r2SCAN, against HSE06's band edges gives Zn at the Ga position (Zn_{Ga}) in ordered Ga0.25Al0.75N in #6 an acceptor ionization energy of 1.20 eV, an ionisation energy of the defect's deepest level with respect to the closer band edge of 1.20 eV, a photon energy ħω_max at the maximum of the defect emission band of 3.35 eV and a classical capture barrier of 7.28 eV.

r2SCAN, against HSE06's band edges gives Ti at the Sn position (Ti_{Sn}) in As4BeSn2Zn in #82 an acceptor ionization energy of 0.80 eV and an ionisation energy of the defect's deepest level with respect to the closer band edge of 0.35 eV.

r2SCAN+rVV10, against HSE06's band edges predicts that Au on Cd's site in Mg4CdTe5 in P3m1 has an acceptor ionization energy of 0.98 eV and an ionisation energy of the defect's deepest level with respect to the closer band edge of 0.98 eV.

r2SCAN, against HSE06's band edges gives Ag at the Cd position (Ag_{Cd}) in ordered Cd0.8Zn0.2S in #160 an acceptor ionization energy of 0.92 eV, an ionisation energy of the defect's deepest level with respect to the closer band edge of 0.92 eV, a photon energy ħω_max at the maximum of the defect emission band of 1.01 eV and a classical capture barrier of 0.99 eV.

r2SCAN, against HSE06's band edges gives As at the O position (As_{O}) in O3Sr in #41 an acceptor ionization energy of 1.14 eV and an ionisation energy of the defect's deepest level with respect to the closer band edge of 1.14 eV.

r2SCAN+rVV10, against HSE06's band edges predicts that Sb at the Te position (Sb_{Te}) in ordered Mg0.2Cd0.8Te in #119 has an acceptor ionization energy of 0.54 eV and an ionisation energy of the defect's deepest level with respect to the closer band edge of 0.54 eV.

r2SCAN, against HSE06's band edges predicts that Cr at the Si position (Cr_{Si}) in ordered Ge0.75Si0.25 in #115 has an acceptor ionization energy of 0.55 eV and an ionisation energy of the defect's deepest level with respect to the closer band edge of 0.36 eV.

r2SCAN+rVV10, against HSE06's band edges gives Ni at the As position (Ni_{As}) in AsBiTe3 in #11 an acceptor ionization energy of 0.08 eV and an ionisation energy of the defect's deepest level with respect to the closer band edge of 0.11 eV.

r2SCAN+rVV10, against HSE06's band edges predicts that Cu on Cd's site in Ag2CdSiSe3S in Cm has an acceptor ionization energy of 0.62 eV and an ionisation energy of the defect's deepest level with respect to the closer band edge of 0.62 eV.

r2SCAN, against HSE06's band edges predicts that Zn at the Al position (Zn_{Al}) in 2H-AlN has an acceptor ionization energy of 1.30 eV and an ionisation energy of the defect's deepest level with respect to the closer band edge of 1.30 eV.

r2SCAN, against HSE06's band edges predicts that La at the Hf position (La_{Hf}) in Hf7O16Si in #1 has an acceptor ionization energy of 1.53 eV and an ionisation energy of the defect's deepest level with respect to the closer band edge of 1.53 eV.

r2SCAN, against HSE06's band edges gives Li at the Zn position (Li_{Zn}) in Ag2C2O6Zn in #148 an acceptor ionization energy of 1.02 eV and an ionisation energy of the defect's deepest level with respect to the closer band edge of 1.02 eV.